DFT results

Q: What does r2SCAN+rVV10 and r2SCAN give for Al<sub>2</sub>GaSb<sub>3</sub> in Cc, #9?
A: The peak center of the strongest Raman line is 317 cm-1, the strongest Raman peak area as % of total spectral area is 17, the scattering efficiency of the most intense Raman band is 950 ×10⁻⁹ per cm per sr, the summed Raman efficiency ΣS_i (all peaks) is 5500 ×10⁻⁹ per cm per sr and the average electronic permittivity ε<sub>el</sub> is 11.46.

Q: What does r2SCAN + SOC give for mobile electrons in Ag<sub>3</sub>SbS<sub>4</sub> in I-42m, #121 (remark: The undoped crystal's own electrons and holes change the coefficient by 10 μV/K or more up to 10¹⁸ per cm³ at 600 K and up to 10¹⁹ at 900 K, and the second set's often at heavier doping and lower temperature too. Those values hang on the gap, and on giving electrons and holes the same relaxation time. r2SCAN usually makes a gap too narrow. HSE06 gives these bands a gap of 1.16 eV)?
A: The Seebeck coefficient at 600 K and a carrier concentration of 1e+18 cm⁻³ is -305 uV/K, the Seebeck coefficient at 600 K and a carrier concentration of 1e+19 cm⁻³ is -156 uV/K and the Seebeck coefficient at 600 K and a carrier concentration of 1e+20 cm⁻³ is -65 uV/K.

Q: What does PBEsol + SOC give for AlB2-type tantalum diboride?
A: The temperature coefficient of resistance (TCR) at 300 K is 0.42 % per K, the electrical resistivity at 77 K is 1.4 micro-ohm cm, the ρ<sub>wire</sub> (8 nm, 300 K, best of three axes) is 17 micro-ohm cm, the current-weighted electron mean free path at 300 K is 6.3 nm, the Drude scattering time τ at 300 K is 5.9 fs and the Wiedemann–Franz estimate of κ<sub>e</sub> at T = 300 K is 70 W/(m K).

Task: estimate the DFT (r2SCAN) result for Zn<sub>2</sub>PdCa<sub>2</sub> in Immm, #71.
Answer: phonon energy at 50% accumulation of the 77 K electrical resistivity 10 meV

Task: estimate the DFT (r2SCAN) result for sodium metathioborate in R-3c, #167.
Answer: u<sub>rms</sub>,∥c(Na, 298 K) 0.193 Å, Na RMS displacement ⊥ c at 298 K 0.200 Å, u<sub>rms</sub>,∥c(B, 298 K) 0.147 Å, B RMS displacement ⊥ c at 298 K 0.136 Å, u<sub>rms</sub>,∥c(S, 298 K) 0.188 Å and S RMS displacement ⊥ c at 298 K 0.142 Å

Q: What does r2SCAN+rVV10 give for AlGa<sub>2</sub>AsTe<sub>3</sub> in Cm, #8 (for T = 600 K)?
A: The κ<sub>L</sub> along a in a single 100 nm grain is 1.5 W/(m K), the lattice contribution to the thermal conductivity along b within one grain of size 100 nm is 3.1 W/(m K) and the c-axis lattice thermal conductivity of a single 100 nm grain is 1.5 W/(m K).

Task: estimate the HSE06 + SOC result for Ba<sub>2</sub>SiP<sub>2</sub> in P2<sub>1</sub>/c, #14.
Answer: intrinsic S at 600 K -253 uV/K and intrinsic S at 900 K -230 uV/K

Q: What does DFT (r2SCAN) give for Mg<sub>2</sub>LaSb<sub>2</sub> in P-3m1, #164?
A: The Fermi velocity v<sub>F</sub> (rms) is 0.54 ×10⁶ m/s, the ħω_ln is 9.2 meV, the coupling-weighted RMS phonon energy is 12 meV, the λ⟨(ħω)²⟩ is 66 meV², the λ-weighted median phonon energy is 7.8 meV and the ħω_max is 31 meV.

Task: estimate the r2SCAN+rVV10 result for NbAg<sub>3</sub>Te<sub>2</sub>Se<sub>2</sub> in Cmm2, #35 (for T = 600 K).
Answer: median phonon mean free path for heat conduction 31 nm, median phonon group velocity (heat-carrying modes) 1.2 km s⁻¹ and median lifetime of the phonons responsible for heat conduction 20 ps

Q: What does hybrid DFT (HSE06) give for p-type transport in BiSb<sub>7</sub>Te<sub>12</sub> in C2/m, #12?
A: The Seebeck coefficient at 300 K and a carrier concentration of 1e+18 cm⁻³ is 257 uV/K, the Seebeck coefficient at 300 K and a carrier concentration of 1e+19 cm⁻³ is 140 uV/K, the Seebeck coefficient at 300 K and a carrier concentration of 1e+20 cm⁻³ is 114 uV/K and the Seebeck coefficient at 300 K and a carrier concentration of 1e+21 cm⁻³ is 28 uV/K.

Task: estimate the r2SCAN+rVV10 and r2SCAN result for potassium thioantimonate in Cmc2<sub>1</sub>, #36.
Answer: elastic tensor component C<sub>44</sub> 8.2 GPa, elastic tensor component C<sub>55</sub> 0.8 GPa and elastic tensor component C<sub>66</sub> 5.3 GPa

Q: What does DFT (r2SCAN) give for Al<sub>2</sub>Ru in I4/mmm, #139 (for T = 300 K)?
A: The median phonon mean free path for heat conduction is 28 nm, the median phonon group velocity (heat-carrying modes) is 3.6 km s⁻¹ and the median lifetime of the phonons responsible for heat conduction is 7.5 ps.